1. CaSiGeO5 [C2/c]: r2SCAN+rVV10 ΔE_mix vs. C2/c CaGe2O5 and C2/c CaSi2O5 -39.45 meV per atom